DFT results

Compound	Symmetry	Case	Method	Remark	Result	observed
Mn₂FeTe₃	R32	(0001) plane strained biaxially by -1.5%	DFT (PBE)	-	magnetic moment 1.57 μ_B/atom	-
MgSc₂C₂	P6̄m2	+1% equibiaxial strain in (0001), other strain components zero	DFT (PBE)	-	ΔE vs. the undeformed cell 2.125 meV/atom; average in-plane stress (tensile positive) 2.318 GPa	-
RhCo₂	C2/m	-	PET-OMat-S (machine-learned potential)	-	bulk elastic modulus 108 GPa	-
YSc₄GaN₆	P4mm	uniaxial strain ε = -1% along [001]	DFT (PBEsol)	-	average volume per atom 11.5 Å³ per atom	-
cubic Laves phase NaAu₂	-	external pressure of 7.5 GPa	DFT (PBEsol)	-	unit-cell parameter a 7.658 Å; ρ_calc 12.33 g/cm³; nearest-neighbor distance averaged over all atoms 2.863 Å; shortest Au–X distance (X in the first shell) 2.707 Å; first-shell Au bond distance (max.) 2.707 Å; relative change in volume ΔV/V0 -6.836 %	NaAu2 (Cu2Mg type (C15), Fd-3m) at ambient pressure: a = 7.81 Å
Sr₂RuNbO₆	I4/m	(001) plane strained biaxially by +1.5%	MACE-MPA-0 (machine-learned potential)	-	average volume per atom 13.3 Å³ per atom	-
Ru2Ge3	P-4c2	-	DFT (PBE)	doubtful: it includes the strain energy of another functional's geometry	enthalpy of formation -0.33 eV/atom	-
Tl2ClBr	P4/mmm	-	DFT (PBEsol)	-	enthalpy of formation -0.91 eV/atom	-
SnGeSi₄	P1̄	uniaxial strain ε = -1.5% along [010]	DFT (PBEsol)	-	unit-cell parameter a 6.902 Å; cell length b 6.806 Å; c 6.940 Å; ρ_calc 3.767 g/cm³; nearest-neighbor distance averaged over all atoms 2.384 Å; shortest Ge–X distance (X in the first shell) 2.382 Å	-
rock-salt rubidium iodide	Fm3̄m	-	DFT-LDA	-	average ε∞ 3.040; n∞ (orientational average) 1.744; optical anisotropy Δn (ne − no) 0.000	electronic permittivity = 2.58 (squared refractive index extrapolated from visible to infinite wavelength), refractive index = 1.605 (extrapolated to infinite wavelength)
B2 AuCd	-	(001) plane strained biaxially by +1.6%	DFT (PBEsol)	-	lowest zone-center optical phonon frequency (negative if imaginary) 117.6 cm-1	-
IrNi3GeSi3	Pm	+1.5% biaxial strain in the (001) plane	DFT (PBEsol)	-	unit-cell parameter a 5.304 Å; cell length b 3.441 Å; c 5.717 Å; ρ_calc 8.358 g/cm³; nearest-neighbor distance averaged over all atoms 2.327 Å; shortest Ge–X distance (X in the first shell) 2.322 Å	-
TaSiC₂	P6₃mc	-	PET-OMAD-S (machine-learned potential)	-	average volume per atom 12.2 Å³ per atom	-
Al4PAs3	Pmm2	on the lattice of Ga4PAs3	PBE0	-	calculated minimum direct energy gap 2.761 eV	-
ordered In₀.₇₅Ga₀.₂₅Se	P3m1	-	PBE+D3(BJ)	-	calculated minimum direct energy gap 0.323 eV	-
V₂TaMoSi₄	Pmm2	-	SevenNet-l3i5 (machine-learned potential)	doubtful: it relaxed to a cell whose proportions differ from the given one's by over 8%	enthalpy of formation -0.37 eV/atom	-
Hf2Ag	I4/mmm	+3% biaxial strain in the (001) plane, other dimensions held	DFT (PBEsol)	-	nearest-neighbor distance averaged over all atoms 3.027 Å; shortest Ag–X distance (X in the first shell) 3.027 Å; first-shell Ag bond distance (max.) 3.273 Å	-
barium zirconium trisilicate (BaZrSi₃O₉)	P6̄c2	(0001) plane strained biaxially by -1.5%	rigid-ion Morse (force field)	-	ΔE vs. the undeformed cell 3.092 meV/atom; average in-plane stress (tensile positive) -2.290 GPa	-
Li2GeMoO6	R-3	-	LAK	-	calculated VBM–CBM gap 2.80 eV	-
YCI	-	atomically thin sheet, uniaxial strain εxx = +2.25%, x ∥ shortest lattice vector	r2SCAN meta-GGA	-	electronic DOS in a window of about ±0.2 eV centered on the Fermi energy 0.282 states/eV per atom	-
ordered In₀.₅Ga₀.₂₅Al₀.₂₅N	I4̄	-	DFT (PBEsol)	doubtful	ε(0) 11.8	-
Ba3GeO5	I4/mcm	+1.5% biaxial strain in the (001) plane, other dimensions held	DFT (PBE)	-	ΔE vs. the undeformed cell 3.144 meV/atom; average in-plane stress (tensile positive) 1.989 GPa	-
NbMo₃Se₈	Pmm2	-	r2SCAN+D3(BJ)	doubtful	electronic DOS in a window of about ±0.4 eV centered on the Fermi energy 0.256 states/eV per atom	-
mercury gallium sulfide (HgGa₂S₄)	Aem2	-	DFT (PBE)	doubtful: it includes the strain energy of another functional's geometry	energy per atom referenced to the I4̄ atomic arrangement 20.75 meV/atom	-